Computed values

[PBE0-D3(BJ)/SMD//B3LYP-D4] HCl + Ge(OH)2(SiH3)2 reaction yielding GeCl(OH)2(SiH3) + SiH4 in water, undissociated molecules at 1 mol/L in pure water, no explicit solvent (remark: checked against only a few measurements): Gibbs energy of reaction at 25 °C = -69.8 kJ/mol
[LC-ωPBE-D3(BJ)/SMD//B3LYP-D4] H2O2 + Ge(OH)3(OGeF3) reaction yielding GeF3(OOH) + Ge(OH)4 in water, undissociated molecules at 1 mol/L in pure water, no explicit solvent (remark: checked against only a few measurements): Gibbs energy of reaction at 25 °C = 28.1 kJ/mol
[ωB97M-V/SMD//B3LYP-D4] formation of Si(NH2)3(OP(O)(OH)2) and NH3 from Si(NH2)4 and H3PO4 in water, undissociated molecules at 1 mol/L in pure water, no explicit solvent (remark: checked against only a few measurements): Gibbs energy of reaction at 25 °C = -85.9 kJ/mol, electronic energy of reaction = -102.6 kJ/mol
[r2SCAN-D4/SMD//B3LYP-D4] HF + SnH3(SiH3) reaction yielding SiH3F + SnH4 in water, undissociated molecules at 1 mol/L in pure water, no explicit solvent (remark: checked against only a few measurements; the continuum hydrates HF too weakly): Gibbs energy of reaction at 25 °C = -87.2 kJ/mol
[DLPNO-CCSD(T)/CBS//B3LYP-D4 plus ωB97M-V/SMD solvation] H2O2 + SiH(OH)(SiH3)(SnH3) reaction yielding H2O + Si(OH)2(SiH3)(SnH3) in water, undissociated molecules at 1 mol/L in pure water, no explicit solvent (remark: checked against only a few measurements): Gibbs energy of reaction at 25 °C = -442.1 kJ/mol
[LC-ωPBE-D3(BJ)/SMD//B3LYP-D4] Br2 + GeH2(GeH3)2 reaction yielding HBr + GeHBr(GeH3)2 in water, undissociated molecules at 1 mol/L in pure water, no explicit solvent (remark: checked against only a few measurements): Gibbs energy of reaction at 25 °C = -195.6 kJ/mol
[r2SCAN-D4/SMD//B3LYP-D4] the aqueous reaction H2O2 + Ti(OH)3(OTiF(OH)2) → TiF(OH)2(OOH) + Ti(OH)4, undissociated molecules at 1 mol/L in pure water, no explicit solvent (remark: checked against only a few measurements): Gibbs energy of reaction at 25 °C = 0.2 kJ/mol
[ωB97M-V/C-PCM//B3LYP-D4] the aqueous reaction HF + Sc(OH)2(OScF(OH)(H2O))(H2O) → ScF2(OH)(H2O) + Sc(OH)3(H2O), undissociated molecules at 1 mol/L in pure water, no explicit solvent (remark: checked against only a few measurements): Gibbs energy of reaction at 25 °C = -21.5 kJ/mol
[DLPNO-CCSD(T)/CBS//B3LYP-D4 plus ωB97M-V/SMD solvation] HF + SiH2F(SiH3) reaction yielding SiH2F2 + SiH4 in water, undissociated molecules at 1 mol/L in pure water, no explicit solvent (remark: checked against only a few measurements; the continuum hydrates HF too weakly): Gibbs energy of reaction at 25 °C = -144.3 kJ/mol
[DLPNO-CCSD(T)/CBS//B3LYP-D4 plus ωB97M-V/SMD solvation] aqueous reaction Si(CH3)3(OSi(CH3)3) + H2O → Si(OH)(CH3)3 + Si(OH)(CH3)3, undissociated molecules at 1 mol/L in pure water, no explicit solvent (remark: checked against only a few measurements): Gibbs energy of reaction at 25 °C = 7.3 kJ/mol
[r2SCAN-D4/SMD//B3LYP-D4] CH3C(O)OOH + SiHF2(SiH3) reaction yielding CH3COOH + SiF2(OH)(SiH3) in water, undissociated molecules at 1 mol/L in pure water, no explicit solvent (remark: checked against only a few measurements): Gibbs energy of reaction at 25 °C = -445.9 kJ/mol
[DLPNO-CCSD(T)/CBS//B3LYP-D4 plus ωB97M-V/SMD solvation] the aqueous reaction CH3C(O)OOH + Si(CH3)(OSiH3)3 → CH3COOH + Si(OCH3)(OSiH3)3, undissociated molecules at 1 mol/L in pure water, no explicit solvent (remark: checked against only a few measurements): Gibbs energy of reaction at 25 °C = -333.3 kJ/mol